Simulation summary

Formula	Space group	Case	Theory	Formation energy [eV/atom]
In3Ir5S12	C2/c	no spin	r2SCAN+rVV10	-0.54